{"compound": "a 4-atom Sn cluster on W(110), with half a layer of O in threefold hollows (2×1)", "system": "lowest form found, unreacted with the surface", "method": "DFT (PBEsol)", "remark": "the same calculation in r2SCAN+rVV10 missed its lab check; a larger cell may hold a lower, longer shape; the program warned about an electronic state; the flat form isn't level", "binding energy per atom against free atoms (positive if bound) [eV]": 3.62}
{"compound": "Bi_4 on unpassivated Ge(100) p(2×2) (buckled-dimer reconstruction)", "system": "lowest-energy structure found, unreacted with the surface", "method": "r²SCAN+rVV10", "remark": "this method missed its lab check", "binding energy per atom against free atoms (positive if bound) [eV]": 2.93, "energy to split into adsorbed clusters of 2 and 2 atoms [eV]": -0.25}
{"compound": "1T-PtSe2-monolayer-supported Sb5 cluster", "system": "lowest-energy structure found, unreacted with the surface", "method": "rev-vdW-DF2", "remark": "the same calculation in r2SCAN+rVV10 missed its lab check", "binding energy per atom against free atoms (positive if bound) [eV]": 2.49, "energy to split into adsorbed clusters of 3 and 2 atoms [eV]": 1.85}
{"compound": "a 6-atom Sn cluster on monolayer MoSe2", "system": "lowest form found, unreacted with the surface", "method": "DFT (PBEsol)", "remark": "the same calculation in r2SCAN+rVV10 missed its lab check; the program warned about an electronic state", "binding energy per atom against free atoms (positive if bound) [eV]": 2.97}
{"compound": "1T-SnS2-monolayer-supported Au6 cluster", "system": "lowest-energy structure found, unreacted with the surface", "method": "HSE06+D3(BJ)//r²SCAN+rVV10", "remark": "the same calculation in r2SCAN+rVV10 missed its lab check", "binding energy per atom against free atoms (positive if bound) [eV]": 2.31, "energy to split into adsorbed clusters of 4 and 2 atoms [eV]": 1.73}